Simulation summary

Formula; Space group; Theory; Remark; Result
LiS2Y; I-42d, no. 122; EV93; doubtful; directional harmonic mean hole mass ⟨1/mh*⟩⁻¹ 2.597 m0
Br4I2Na2Te; C2/m, no. 12; DFT-PBEsol; -; "directional harmonic mean hole mass ⟨1/mh*⟩⁻¹ 2.101 m0; G_VRH 4.57 GPa; VRH Young's modulus 12.25 GPa; ν_VRH 0.340; aggregate compressional wave velocity VP 2.129 km/s"
LaMg2O6Ta; P21/c, no. 14; DFT-PBEsol; doubtful; directional harmonic mean hole mass ⟨1/mh*⟩⁻¹ 0.970 m0
ordered Ga0.625Al0.375P; P3m1, no. 156; EV93; -; directional harmonic mean hole mass ⟨1/mh*⟩⁻¹ 0.367 m0
AsAuO5Zr; C2/c, no. 15; vdW-DF3-opt1; doubtful; directional harmonic mean hole mass ⟨1/mh*⟩⁻¹ 3.588 m0
ordered KNa0.5Li0.5Te0.75Se0.25; Fmm2, no. 42; AK13; doubtful; directional harmonic mean hole mass ⟨1/mh*⟩⁻¹ 1.705 m0
CsKS2; Imm2; DFT-PBEsol; doubtful: two programs disagree under PBEsol; directional harmonic mean hole mass ⟨1/mh*⟩⁻¹ 3.184 m0
Al2CaP2; R-3m, no. 166; DFT (r2SCAN); -; directional harmonic mean hole mass ⟨1/mh*⟩⁻¹ 0.242 m0
indium orthoarsenate; Cmcm, no. 63; DFT-PBEsol; -; "directional harmonic mean hole mass ⟨1/mh*⟩⁻¹ 1.667 m0; G_VRH 39.91 GPa; VRH Young's modulus 101.9 GPa; highest zone-center phonon frequency of the computed cell 872.9 cm⁻¹; ν_VRH 0.277; aggregate compressional wave velocity VP 4.932 km/s"
TlGaSSe; R3m; r²SCAN+D3(BJ); -; directional harmonic mean hole mass ⟨1/mh*⟩⁻¹ 0.248 m0
AgGaP2Se4S2; C2; r²SCAN+D3(BJ); doubtful; directional harmonic mean hole mass ⟨1/mh*⟩⁻¹ 1.012 m0
BiCa2LiO; P4/mmm, no. 123; rMS-RPBEl; -; directional harmonic mean hole mass ⟨1/mh*⟩⁻¹ 0.120 m0